Relaxed structures from a DFT study of an ordered alloy with Zn on 1 of 16 Mo sites in Mo (Im-3m); neutral Mo15Zn cell of symmetry Pm-3m, in tension along [100]

They can include metastable forms, forms that only their symmetry keeps from distorting, and reference structures, such as a clean host or a free molecule. Many lattices were held, and may come from another functional.

The crystal with its guest (Mo15Zn), relaxed in r2SCAN with the lattice free:
{"group": "Pm-3m", "cell": {"a": 6.291}, "sites": [["Mo", "1b", 0.5, 0.5, 0.5], ["Mo", "3c", 0, 0.5, 0.5], ["Mo", "3d", 0, 0, 0.5], ["Mo", "8g", 0.2521, 0.2521, 0.2521], ["Zn", "1a", 0, 0, 0]]}

The crystal with its guest (Mo15Zn), relaxed in r2SCAN with its tensile strain held at 1% and its other strains free:
{"group": "P4/mmm", "cell": {"a": 6.273, "c": 6.353}, "sites": [["Mo", "1b", 0, 0, 0.5], ["Mo", "1c", 0.5, 0.5, 0], ["Mo", "1d", 0.5, 0.5, 0.5], ["Mo", "2e", 0, 0.5, 0.5], ["Mo", "2f", 0, 0.5, 0], ["Mo", "8r", 0.2521, 0.2521, 0.2523], ["Zn", "1a", 0, 0, 0]]}

The crystal with its guest (Mo15Zn), relaxed in r2SCAN with its tensile strain held at 2.5% and its other strains free:
{"group": "P4/mmm", "cell": {"a": 6.247, "c": 6.448}, "sites": [["Mo", "1b", 0, 0, 0.5], ["Mo", "1c", 0.5, 0.5, 0], ["Mo", "1d", 0.5, 0.5, 0.5], ["Mo", "2e", 0, 0.5, 0.5], ["Mo", "2f", 0, 0.5, 0], ["Mo", "8r", 0.252, 0.252, 0.2527], ["Zn", "1a", 0, 0, 0]]}

The crystal with its guest (Mo15Zn), relaxed in r2SCAN with its tensile strain held at 5% and its other strains free:
{"group": "P4/mmm", "cell": {"a": 6.205, "c": 6.605}, "sites": [["Mo", "1b", 0, 0, 0.5], ["Mo", "1c", 0.5, 0.5, 0], ["Mo", "1d", 0.5, 0.5, 0.5], ["Mo", "2e", 0, 0.5, 0.5], ["Mo", "2f", 0, 0.5, 0], ["Mo", "8r", 0.2516, 0.2516, 0.2534], ["Zn", "1a", 0, 0, 0]]}

The crystal with its guest (Mo15Zn), relaxed in r2SCAN with its tensile strain held at 7.5% and its other strains free:
{"group": "P4/mmm", "cell": {"a": 6.161, "c": 6.762}, "sites": [["Mo", "1b", 0, 0, 0.5], ["Mo", "1c", 0.5, 0.5, 0], ["Mo", "1d", 0.5, 0.5, 0.5], ["Mo", "2e", 0, 0.5, 0.5], ["Mo", "2f", 0, 0.5, 0], ["Mo", "8r", 0.2513, 0.2513, 0.254], ["Zn", "1a", 0, 0, 0]]}

The crystal with its guest (Mo15Zn), relaxed in r2SCAN with its tensile strain held at 10% and its other strains free:
{"group": "P4/mmm", "cell": {"a": 6.116, "c": 6.92}, "sites": [["Mo", "1b", 0, 0, 0.5], ["Mo", "1c", 0.5, 0.5, 0], ["Mo", "1d", 0.5, 0.5, 0.5], ["Mo", "2e", 0, 0.5, 0.5], ["Mo", "2f", 0, 0.5, 0], ["Mo", "8r", 0.2509, 0.2509, 0.2544], ["Zn", "1a", 0, 0, 0]]}

The crystal with its guest (Mo15Zn), relaxed in r2SCAN with its tensile strain held at 15% and its other strains free:
{"group": "P4/mmm", "cell": {"a": 6.004, "c": 7.234}, "sites": [["Mo", "1b", 0, 0, 0.5], ["Mo", "1c", 0.5, 0.5, 0], ["Mo", "1d", 0.5, 0.5, 0.5], ["Mo", "2e", 0, 0.5, 0.5], ["Mo", "2f", 0, 0.5, 0], ["Mo", "8r", 0.2493, 0.2493, 0.2563], ["Zn", "1a", 0, 0, 0]]}

The crystal with its guest (Mo15Zn), relaxed in r2SCAN with its tensile strain held at 12.5% and its other strains free:
{"group": "P4/mmm", "cell": {"a": 6.063, "c": 7.077}, "sites": [["Mo", "1b", 0, 0, 0.5], ["Mo", "1c", 0.5, 0.5, 0], ["Mo", "1d", 0.5, 0.5, 0.5], ["Mo", "2e", 0, 0.5, 0.5], ["Mo", "2f", 0, 0.5, 0], ["Mo", "8r", 0.25, 0.25, 0.2555], ["Zn", "1a", 0, 0, 0]]}

The crystal with its guest (Mo15Zn), relaxed in PBEsol with the lattice free:
{"group": "Pm-3m", "cell": {"a": 6.249}, "sites": [["Mo", "1b", 0.5, 0.5, 0.5], ["Mo", "3c", 0, 0.5, 0.5], ["Mo", "3d", 0, 0, 0.5], ["Mo", "8g", 0.252, 0.252, 0.252], ["Zn", "1a", 0, 0, 0]]}

The crystal with its guest (Mo15Zn), relaxed in PBEsol with its tensile strain held at 1% and its other strains free:
{"group": "P4/mmm", "cell": {"a": 6.231, "c": 6.311}, "sites": [["Mo", "1b", 0, 0, 0.5], ["Mo", "1c", 0.5, 0.5, 0], ["Mo", "1d", 0.5, 0.5, 0.5], ["Mo", "2e", 0, 0.5, 0.5], ["Mo", "2f", 0, 0.5, 0], ["Mo", "8r", 0.252, 0.252, 0.2522], ["Zn", "1a", 0, 0, 0]]}

The crystal with its guest (Mo15Zn), relaxed in PBEsol with its tensile strain held at 2.5% and its other strains free:
{"group": "P4/mmm", "cell": {"a": 6.204, "c": 6.405}, "sites": [["Mo", "1b", 0, 0, 0.5], ["Mo", "1c", 0.5, 0.5, 0], ["Mo", "1d", 0.5, 0.5, 0.5], ["Mo", "2e", 0, 0.5, 0.5], ["Mo", "2f", 0, 0.5, 0], ["Mo", "8r", 0.2519, 0.2519, 0.2526], ["Zn", "1a", 0, 0, 0]]}

The crystal with its guest (Mo15Zn), relaxed in PBEsol with its tensile strain held at 5% and its other strains free:
{"group": "P4/mmm", "cell": {"a": 6.16, "c": 6.561}, "sites": [["Mo", "1b", 0, 0, 0.5], ["Mo", "1c", 0.5, 0.5, 0], ["Mo", "1d", 0.5, 0.5, 0.5], ["Mo", "2e", 0, 0.5, 0.5], ["Mo", "2f", 0, 0.5, 0], ["Mo", "8r", 0.2516, 0.2516, 0.2532], ["Zn", "1a", 0, 0, 0]]}

The crystal with its guest (Mo15Zn), relaxed in PBEsol with its tensile strain held at 7.5% and its other strains free:
{"group": "P4/mmm", "cell": {"a": 6.117, "c": 6.718}, "sites": [["Mo", "1b", 0, 0, 0.5], ["Mo", "1c", 0.5, 0.5, 0], ["Mo", "1d", 0.5, 0.5, 0.5], ["Mo", "2e", 0, 0.5, 0.5], ["Mo", "2f", 0, 0.5, 0], ["Mo", "8r", 0.2513, 0.2513, 0.2536], ["Zn", "1a", 0, 0, 0]]}

The crystal with its guest (Mo15Zn), relaxed in PBEsol with its tensile strain held at 10% and its other strains free:
{"group": "P4/mmm", "cell": {"a": 6.07, "c": 6.874}, "sites": [["Mo", "1b", 0, 0, 0.5], ["Mo", "1c", 0.5, 0.5, 0], ["Mo", "1d", 0.5, 0.5, 0.5], ["Mo", "2e", 0, 0.5, 0.5], ["Mo", "2f", 0, 0.5, 0], ["Mo", "8r", 0.2509, 0.2509, 0.254], ["Zn", "1a", 0, 0, 0]]}

The crystal with its guest (Mo15Zn), relaxed in PBEsol with its tensile strain held at 15% and its other strains free:
{"group": "P4/mmm", "cell": {"a": 5.951, "c": 7.186}, "sites": [["Mo", "1b", 0, 0, 0.5], ["Mo", "1c", 0.5, 0.5, 0], ["Mo", "1d", 0.5, 0.5, 0.5], ["Mo", "2e", 0, 0.5, 0.5], ["Mo", "2f", 0, 0.5, 0], ["Mo", "8r", 0.2495, 0.2495, 0.2554], ["Zn", "1a", 0, 0, 0]]}

The crystal with its guest (Mo15Zn), relaxed in PBEsol with its tensile strain held at 13.75% and its other strains free:
{"group": "P4/mmm", "cell": {"a": 5.984, "c": 7.108}, "sites": [["Mo", "1b", 0, 0, 0.5], ["Mo", "1c", 0.5, 0.5, 0], ["Mo", "1d", 0.5, 0.5, 0.5], ["Mo", "2e", 0, 0.5, 0.5], ["Mo", "2f", 0, 0.5, 0], ["Mo", "8r", 0.2496, 0.2496, 0.2553], ["Zn", "1a", 0, 0, 0]]}

The crystal with its guest (Mo15Zn), relaxed in PBEsol with its tensile strain held at 12.5% and its other strains free:
{"group": "P4/mmm", "cell": {"a": 6.014, "c": 7.03}, "sites": [["Mo", "1b", 0, 0, 0.5], ["Mo", "1c", 0.5, 0.5, 0], ["Mo", "1d", 0.5, 0.5, 0.5], ["Mo", "2e", 0, 0.5, 0.5], ["Mo", "2f", 0, 0.5, 0], ["Mo", "8r", 0.2501, 0.2501, 0.2549], ["Zn", "1a", 0, 0, 0]]}

The crystal with its guest (Mo15Zn), relaxed in RPBE with the lattice free:
{"group": "Pm-3m", "cell": {"a": 6.343}, "sites": [["Mo", "1b", 0.5, 0.5, 0.5], ["Mo", "3c", 0, 0.5, 0.5], ["Mo", "3d", 0, 0, 0.5], ["Mo", "8g", 0.2523, 0.2523, 0.2523], ["Zn", "1a", 0, 0, 0]]}

The crystal with its guest (Mo15Zn), relaxed in RPBE with its tensile strain held at 1% and its other strains free:
{"group": "P4/mmm", "cell": {"a": 6.325, "c": 6.407}, "sites": [["Mo", "1b", 0, 0, 0.5], ["Mo", "1c", 0.5, 0.5, 0], ["Mo", "1d", 0.5, 0.5, 0.5], ["Mo", "2e", 0, 0.5, 0.5], ["Mo", "2f", 0, 0.5, 0], ["Mo", "8r", 0.2523, 0.2523, 0.2525], ["Zn", "1a", 0, 0, 0]]}

The crystal with its guest (Mo15Zn), relaxed in RPBE with its tensile strain held at 2.5% and its other strains free:
{"group": "P4/mmm", "cell": {"a": 6.298, "c": 6.502}, "sites": [["Mo", "1b", 0, 0, 0.5], ["Mo", "1c", 0.5, 0.5, 0], ["Mo", "1d", 0.5, 0.5, 0.5], ["Mo", "2e", 0, 0.5, 0.5], ["Mo", "2f", 0, 0.5, 0], ["Mo", "8r", 0.2522, 0.2522, 0.2529], ["Zn", "1a", 0, 0, 0]]}

The crystal with its guest (Mo15Zn), relaxed in RPBE with its tensile strain held at 5% and its other strains free:
{"group": "P4/mmm", "cell": {"a": 6.255, "c": 6.66}, "sites": [["Mo", "1b", 0, 0, 0.5], ["Mo", "1c", 0.5, 0.5, 0], ["Mo", "1d", 0.5, 0.5, 0.5], ["Mo", "2e", 0, 0.5, 0.5], ["Mo", "2f", 0, 0.5, 0], ["Mo", "8r", 0.2519, 0.2519, 0.2536], ["Zn", "1a", 0, 0, 0]]}

The crystal with its guest (Mo15Zn), relaxed in RPBE with its tensile strain held at 7.5% and its other strains free:
{"group": "P4/mmm", "cell": {"a": 6.212, "c": 6.819}, "sites": [["Mo", "1b", 0, 0, 0.5], ["Mo", "1c", 0.5, 0.5, 0], ["Mo", "1d", 0.5, 0.5, 0.5], ["Mo", "2e", 0, 0.5, 0.5], ["Mo", "2f", 0, 0.5, 0], ["Mo", "8r", 0.2515, 0.2515, 0.2543], ["Zn", "1a", 0, 0, 0]]}

The crystal with its guest (Mo15Zn), relaxed in RPBE with its tensile strain held at 10% and its other strains free:
{"group": "P4/mmm", "cell": {"a": 6.164, "c": 6.977}, "sites": [["Mo", "1b", 0, 0, 0.5], ["Mo", "1c", 0.5, 0.5, 0], ["Mo", "1d", 0.5, 0.5, 0.5], ["Mo", "2e", 0, 0.5, 0.5], ["Mo", "2f", 0, 0.5, 0], ["Mo", "8r", 0.251, 0.251, 0.2549], ["Zn", "1a", 0, 0, 0]]}

The crystal with its guest (Mo15Zn), relaxed in RPBE with its tensile strain held at 11.25% and its other strains free:
{"group": "P4/mmm", "cell": {"a": 6.137, "c": 7.057}, "sites": [["Mo", "1b", 0, 0, 0.5], ["Mo", "1c", 0.5, 0.5, 0], ["Mo", "1d", 0.5, 0.5, 0.5], ["Mo", "2e", 0, 0.5, 0.5], ["Mo", "2f", 0, 0.5, 0], ["Mo", "8r", 0.2507, 0.2507, 0.2554], ["Zn", "1a", 0, 0, 0]]}

The crystal with its guest (Mo15Zn), relaxed in RPBE with its tensile strain held at 15% and its other strains free:
{"group": "P4/mmm", "cell": {"a": 6.048, "c": 7.295}, "sites": [["Mo", "1b", 0, 0, 0.5], ["Mo", "1c", 0.5, 0.5, 0], ["Mo", "1d", 0.5, 0.5, 0.5], ["Mo", "2e", 0, 0.5, 0.5], ["Mo", "2f", 0, 0.5, 0], ["Mo", "8r", 0.2496, 0.2496, 0.2569], ["Zn", "1a", 0, 0, 0]]}

The crystal with its guest (Mo15Zn), relaxed in RPBE with its tensile strain held at 13.75% and its other strains free:
{"group": "P4/mmm", "cell": {"a": 6.08, "c": 7.215}, "sites": [["Mo", "1b", 0, 0, 0.5], ["Mo", "1c", 0.5, 0.5, 0], ["Mo", "1d", 0.5, 0.5, 0.5], ["Mo", "2e", 0, 0.5, 0.5], ["Mo", "2f", 0, 0.5, 0], ["Mo", "8r", 0.2498, 0.2498, 0.2565], ["Zn", "1a", 0, 0, 0]]}

The crystal with its guest (Mo15Zn), relaxed in RPBE with its tensile strain held at 12.5% and its other strains free:
{"group": "P4/mmm", "cell": {"a": 6.11, "c": 7.136}, "sites": [["Mo", "1b", 0, 0, 0.5], ["Mo", "1c", 0.5, 0.5, 0], ["Mo", "1d", 0.5, 0.5, 0.5], ["Mo", "2e", 0, 0.5, 0.5], ["Mo", "2f", 0, 0.5, 0], ["Mo", "8r", 0.2502, 0.2502, 0.256], ["Zn", "1a", 0, 0, 0]]}
